Calculated properties

| formula | theory | spacing [Å] |
|---|---|---|
| scheelite-structured LiYF₄(112)/Al(111) interface | r2SCAN+rVV10 | 2.20 |
| trigonal boria-structured B₂O₃(01−11)/Pd(001) interface | r2SCAN+rVV10 | 2.14 |
| FeSi-structured CoSi(001)/Hf(0001) interface | r2SCAN+rVV10 | 2.05 |
| CoAl(110) on HfO2(101) (tetragonal zirconia structure) | r2SCAN+rVV10 | 1.46 |
| spinel-structured ZnGa₂O₄(001)/Pd(001) interface | r2SCAN+rVV10 | 1.54 |
| fluorite-structured CaF₂(111)/Co(0001) interface | r2SCAN+rVV10 | 2.37 |
| C(001) (diamond type)/In(101) interface | r2SCAN+rVV10 | 2.05 |
| Ru(0001) on Ti2N(111) (anti-rutile structure) | r2SCAN+rVV10 | 2.13 |
| orthorhombic perovskite-structured NaTaO₃(001)/Ir(001) interface | r2SCAN+rVV10 | 1.59 |
| Mo-terminated rhombohedral MoB2-structured MoB₂(0001)/Ta(110) interface | r2SCAN+rVV10 | 2.35 |
| orthorhombic perovskite-structured CaZrO₃(001)/Sb(0001) interface | r2SCAN+rVV10 | 2.75 |
| TiSi₂(111) (C49 type)/Nb(110) interface | r2SCAN+rVV10 | 1.51 |